According to rev-vdW-DF2, PhSH adsorbed on Ru(0001), with a quarter layer of O in hcp hollows (2×2) (molecular adsorbate, areal density 0.99 nm⁻²) (remark: not checked against measurements; at best metastable, as a reacted form is lower in r2SCAN+rVV10) has an adsorption energy (negative if bound) of -1.60 eV.
At the rev-vdW-DF2 level, atomic Br adsorbed on Si-terminated C49-TiSi2(021) (axes a < c < b) (remark: this method missed its lab check) shows an adsorption energy (negative if bound) of -3.29 eV and a formation energy (against HBr(g) and H2(g)) of -1.61 eV.
According to ωB97M-V//r2SCAN+rVV10, atomic Cl adsorbed on hydroxylated monoclinic HfO2(-111), with 2.3 terminal OH, 2.3 bridging OH and 2.3 H2O per nm² (adsorbate surface density 0.76 × 10¹⁸ m⁻²) (remark: not checked against measurements) has an adsorption energy (negative if bound) of -0.94 eV and an adsorption energy (against half a free Cl2 molecule) of 0.31 eV.
At the r2SCAN+rVV10 level, pyrrole adsorbed on bare RuO2(110) (molecular adsorbate, areal density 0.85 nm⁻²) (remark: this method missed its lab check; the slab's magnetism is unchecked; the slab's magnetism is probably much exaggerated) shows an adsorption energy (negative if bound) of -2.02 eV.